DFT results

Task: estimate the rev-vdW-DF2 result for scission of surface-bound MoO2(CH3)Br into surface-bound MoO2Br and CH3 on Mo(111) (remark: this method missed its lab check).
Answer: ETS − EIS, with the adsorbed reactant as initial state 0.04 eV